Computed values

According to r2SCAN meta-GGA, Pd12AlSn3 (P4/mmm, tetragonal) has an avg. Bader vol. (Pd) of 16.4 Å3, an avg. Bader vol. (Al) of 7.5 Å3 and an avg. Bader vol. (Sn) of 15.4 Å3.
At the r2SCAN meta-GGA level, ScAuZn (P-6m2) shows an avg. Bader vol. (Sc) of 11.4 Å3, an avg. Bader vol. (Au) of 25.8 Å3 and an avg. Bader vol. (Zn) of 16.7 Å3.
At the r2SCAN meta-GGA level, CaCu2GaS4 (I-42m, tetragonal) shows an avg. Bader vol. (Ca) of 13.6 Å3, an avg. Bader vol. (Cu) of 14.0 Å3, an avg. Bader vol. (Ga) of 11.3 Å3 and an avg. Bader vol. (S) of 24.4 Å3.
According to r2SCAN meta-GGA, NaCa4F10 (C2/m, monoclinic) has an avg. Bader vol. (Na) of 7.5 Å3, an avg. Bader vol. (Ca) of 11.4 Å3 and an avg. Bader vol. (F) of 14.6 Å3.